Computed values

formula, symmetry, system, functional, remark, result
amorphous HfO2 with 6.7 OH groups/nm², -, "C atom (in C9H17N2Zr; bonded to 3 H and N; C-N 1.47 Å) of the adsorbed product of the step O-H* + ZrCp(NMe2)3 → O-Zr(C5H5)(NMe2)2* + HNMe2, adsorbed at a surface density of 0.84 × 10¹⁴ per cm²", r2SCAN ΔSCF on r2SCAN+rVV10 geometries, "not checked against measurements; one small patch, and a learned potential made the glass; the product may have lower forms", "C 1s XPS peak shift on the binding-energy scale, referenced to the C site bonded to 3 H and N in the gas-phase ZrCp(NMe2)3 precursor -0.73 eV; initial-state part of the C 1s shift (relative to C bonded to 3 H and N in gaseous ZrCp(NMe2)3) 0.41 eV; core-hole screening (final-state) term of the C 1s binding energy shift w.r.t. C with 3 H and one N neighbors in gas-phase CpZr(NMe2)3 -1.14 eV"
amorphous Al2O3 with 7.2 OH groups/nm², -, "C atom (bonded to 2 H, O and C; one of 3 alike) of intact adsorbed (3-aminopropyl)triethoxysilane, adsorbed at a surface density of 0.45 × 10¹⁴ per cm²", PBEsol ΔSCF on r2SCAN+rVV10 geometries, "not checked against measurements; one small patch, and a learned potential made the glass; the surface is metastable, as it has a lower form", "core-level C 1s binding-energy shift (relative to C bonded to 2 H, O and C in gaseous APTES) -0.14 eV"
Ir(111) surface with a 1/4 ML (2×2) oxygen overlayer in fcc hollow sites, -, "C atom (in C4CrO4; bonded to O and Cr; one of 3 alike) of reacted Cr(CO)6 (split into C4CrO4 (on Ir), CO2 (with O from the slab, with no bond to the surface) and CO (on Ir)), adsorbed at a surface density of 0.98 × 10¹⁴ per cm²", PBEsol ΔSCF on r2SCAN+rVV10 geometries, not checked against measurements; other products may be lower, "C 1s CLS with the bare substrate's work function added, vs. gaseous Cr(CO)6 (C site bonded to O and Cr) -2.12 eV"
"hydroxylated w-ZnO(10-10), 3.0 OH_t + 3.0 OH_b + 3.0 H2O per nm²", -, "C atom (in CHO2; bonded to H and 2 O) of reacted HCOOH (split into CHO2 (on Zn) and H (on O)), adsorbed at a surface density of 0.75 × 10¹⁴ per cm²", r2SCAN ΔSCF on r2SCAN+rVV10 geometries, "not checked against measurements; other products may be lower; less sure, as electrons probably drifted into a level that the hole pulls down", C 1s core-level shift relative to C bonded to H and 2 O in gas-phase HCOOH -2.59 eV; ΔBE_final(C 1s) vs. C bonded to H and 2 O in gas-phase HCOOH -2.13 eV
"hydroxylated α-cristobalite SiO2(101) (single silanols, 4.9 OH/nm²)", -, "C atom (in C4H13N2OSi; bonded to 3 H and N; one of 4 alike) of the adsorbed product of the step O-SiH(NMe2)2* + H2O2 → O-Si(NMe2)2(OH)* + H2O (earlier: SiH(NMe2)3 binds at O-H and loses NMe2 as HNMe2), adsorbed at a surface density of 0.61 × 10¹⁴ per cm²", HSE06 ΔSCF on r2SCAN+rVV10 geometries, not checked against measurements; the product may have lower forms, ΔE_B(C 1s) relative to gas-phase 3DMAS (C bound to 3 H and N) 0.23 eV
bare Co(0001) surface, -, "C atom (bonded to H, 2 C and Pt) of intact adsorbed Pt(MeCp)Me3, adsorbed at a surface density of 1.19 × 10¹⁴ per cm²", RPBE ΔSCF on r2SCAN+rVV10 geometries, "not checked against measurements; at best metastable, as a reacted form is lower", "core-level C 1s binding-energy shift (relative to C bonded to H, 2 C and Pt in gaseous Pt(MeCp)Me3, 1.43, 1.43 and 2.33 Å from its heavy neighbours, after adding the adsorbate-free surface's work function) -0.35 eV"
nitrided SiO2 on the 4H-SiC{0001} faces, -, C atom (bonded to 1 H at 1.11 Å and 3 Si at 1.88 to 1.91 Å; bonded to the added H; 0.6 Å into the 4H-SiC from the interface at the Si face (0001) of 4H-SiC) at Al on Si's site with added H (charge 0; 1.5 Å into the 4H-SiC from the interface at the Si face (0001) of 4H-SiC) in a stack, r2SCAN ΔSCF on HSE06 geometries, atoms' shifts narrowly missed their lab check; one small model of the interface, C 1s CLS vs. the mean BE inside defect-free 4H-SiC 0.71 eV
bare Mo(110), -, "C atom (bonded to O and 3 C; C-O 1.44 Å, C-C 1.53 Å; one of 3 alike) of intact adsorbed Hf(OtBu)4, coverage 0.65 per nm²", RPBE ΔSCF on r2SCAN+rVV10 geometries, not checked against measurements, "core-level C 1s binding-energy shift (relative to C bonded to O and 3 C in gaseous Hf(OtBu)4, after adding the adsorbate-free surface's work function) -0.43 eV"
4H-CSi, P6_3mc, "Mg_{Si}–As_{Si} complex, 4H polytype, charge -1, on the Si site with 4 C at 1.88 to 1.89 Å, atom: C with 2 Si at 1.83 to 1.84 Å, 1 As at 1.85 Å and 1 Mg at 2.09 Å, 1.8 Å from the defect", PBEsol ΔSCF on r2SCAN geometries, such values missed their lab check, C 1s XPS chemical shift vs. the equivalent site in the defect-free crystal -0.76 eV; C 1s core-level binding energy shift relative to the average over C sites in the perfect crystal -0.79 eV
"(100)-oriented Si0.5Ge0.5 with a bare surface (tilted dimers, p(2×2) superstructure)", -, "C atom (bonded to 3 H and N; one of 6 alike) of intact adsorbed HfCp(NMe2)3, adsorbed at a surface density of 0.82 × 10¹⁴ per cm²", r2SCAN ΔSCF on r2SCAN+rVV10 geometries, "not checked against measurements; one random arrangement of the alloy; partly dissociated, with a bond stretched by over 18%; at best metastable, as a reacted form is lower", XPS C 1s chemical shift referenced to C bonded to 3 H and one N in gaseous tris(dimethylamido)cyclopentadienylhafnium -0.67 eV; initial-state contribution to the C 1s core-level shift relative to C bonded to 3 H and N in gas-phase HfCp(NMe2)3 1.10 eV; screening part of the carbon 1s core-level shift measured from C with 3 H and one N as bonded neighbours in CpHf(NMe2)3 vapour -1.77 eV
bare Cu(111) surface, -, "C atom (bonded to 2 H, N and C; one of 2 alike) of intact adsorbed HNEt2, adsorbed at a surface density of 1.14 × 10¹⁴ per cm²", PBEsol ΔSCF on r2SCAN+rVV10 geometries, not checked against measurements; the hole is probably overscreened in this small cell, "core-level C 1s binding-energy shift (relative to C bonded to 2 H, N and C in gaseous HNEt2, after adding the adsorbate-free surface's work function) -0.64 eV"
bare W(110) surface, -, "C atom (bonded to 3 H and N; one of 4 alike) of intact adsorbed Hf(NEtMe)4, adsorbed at a surface density of 0.67 × 10¹⁴ per cm²", r2SCAN ΔSCF on r2SCAN+rVV10 geometries, not checked against measurements, "core-level C 1s binding-energy shift (relative to C bonded to 3 H and N in gaseous Hf(NEtMe)4, a mean over 4 such atoms, after adding the adsorbate-free surface's work function) -0.41 eV; initial-state part of the C 1s shift (relative to C bonded to 3 H and N in gaseous Hf(NEtMe)4, a mean over 4 such atoms, after adding the adsorbate-free surface's work function) 1.89 eV; final-state (screening) part of the C 1s shift (relative to C bonded to 3 H and N in gaseous Hf(NEtMe)4, a mean over 4 such atoms, after adding the adsorbate-free surface's work function) -2.30 eV"
F-terminated Si(100)-(2×1) (one F per dimer atom), -, "C atom (in C4H10Al; bonded to 3 H and C; one of 2 alike) of reacted AlEt3 (split into C4H10AlF (with F from the slab, on F) and C2H5 (on Si)), adsorbed at a surface density of 0.85 × 10¹⁴ per cm²", r2SCAN ΔSCF on r2SCAN+rVV10 geometries, not checked against measurements; other products may be lower, C 1s core-level shift with respect to C bound to 3 H and one C in gas-phase triethylaluminum -0.27 eV; initial-state contribution to the C 1s core-level shift relative to C bonded to 3 H and C in gaseous AlEt3 0.88 eV; screening contribution to the C 1s CLS with respect to C bonded to 3 H and C in AlEt3(g) -1.15 eV
hydroxylated (001) surface of anatase TiO2 with 4.7 terminal OH groups per nm², -, "C atom (in C3H9O3Ti; bonded to 3 H and O; one of 3 alike) of the adsorbed product of the step O-H* + Ti(OMe)4 → O-Ti(OMe)3* + MeOH, adsorbed at a surface density of 0.78 × 10¹⁴ per cm²", HSE06 ΔSCF on r2SCAN+rVV10 geometries, not checked against measurements; the real surface's full reconstruction is left out; the product may have lower forms, core-level C 1s binding-energy shift (relative to C bonded to 3 H and O in gaseous Ti(OMe)4) -0.17 eV
beta-Si3N4, P63/m, "C on Si's site next to Ti on Si's site, charge -2, atom: C with 3 N at 1.41 to 1.53 Å and 1 Ti at 2.19 Å, part of the defect", r2SCAN ΔSCF, such values missed their lab check; the ground state's spin is unsure, ΔE_B(C 1s) relative to C_Si (q = 0) -4.09 eV; initial-state C 1s binding-energy shift with respect to the C_Si defect with charge 0 -3.72 eV; C 1s XPS shift due to final-state effects (referenced to carbon substituting for silicon in the 0 charge state) -0.37 eV
OH-terminated β-Ga2O3(010) with 5.8 terminal and 5.8 bridging hydroxyls per nm², -, "C atom (in C5H7O2; bonded to 3 H and C; 1.5 Å above the adsorbate-free surface's top heavy atom) of reacted acetylacetone (enol) (split into C5H7O2 (on Ga) and H (on O)), adsorbed at a surface density of 0.73 × 10¹⁴ per cm²", PBEsol ΔSCF on r2SCAN+rVV10 geometries, not checked against measurements; other products may be lower, C 1s binding energy shift relative to C bonded to 3 H and C in gas-phase Hacac (1.50 Å from its heavy neighbor) -1.04 eV